| Compound | Space group | Theory | Result | observed |
|---|---|---|---|---|
| KBaFeS4 | Pnma, No. 62 | r2SCAN+rVV10 | bulk modulus K 33 GPa | - |
| NdTaO4 | P2_1/c, No. 14 | r2SCAN | formation energy from the elements -3.48 eV/atom | - |
| LiCa7Cu8O16 | Cm | HSE06 | formation energy from the elements -1.70 eV/atom | - |
| Ti6Pd7Al16 | I4mm, No. 107 | r2SCAN | volume per atom 15.7 A^3/atom | - |
| CuMn7Si16O40 | P1 | r2SCAN+U | total magnetic moment per atom 0.06 μ_B/atom | - |
| Ta2NF7 | C2/m, No. 12 | HSE06 | calculated band gap 3.88 eV | - |
| weberite-type Gd3NbO7 | Cmcm, No. 63 | r2SCAN | mass density 7.48 g/cm³; energy relative to competing phases -5 meV per atom; atomization energy per atom 7.03 eV/atom | - |
| LuMgAlO4 | Pnma | HSE06 | total magnetic moment per atom 0.00 μ_B/atom | - |
| InSbO2F4 | P21/c | r2SCAN+rVV10 | mass density 5.58 g/cm³; energy relative to competing phases 17 meV per atom; atomization energy per atom 4.13 eV/atom | - |
| β-Ag3VO4 | - | HSE06 | calculated smallest direct gap 2.36 eV; calculated E_gap with SO coupling 1.98 eV | - |
| BaSrPd3P3 | Immm, No. 71 | r2SCAN | shear modulus of elasticity 45 GPa; E 117 GPa | - |
| ordered LiHg0.5Zn0.5GaS3 | C2, No. 5 | derived from HSE06, and from the study of doping limits (r2SCAN, against HSE06's band edges) | energy difference between the n-type and p-type doping limits 0.91 eV | - |
| CoTa3Se6 | P6322 | r2SCAN | bulk modulus K 78 GPa | - |
| ordered Cs0.4Li1.6Se0.6S0.4 | I4/mmm, No. 139 | HSE06 | total magnetic moment per atom 0.00 μ_B/atom | - |
| MgHfSe3 | Fddd, No. 70 | r2SCAN+rVV10 | total magnetic moment per atom 0.00 μ_B/atom | - |
| GeS2 | P21/m | r2SCAN+rVV10 | calculated band gap 0.07 eV | GeS2 (phase not stated): band gap 3.4 eV |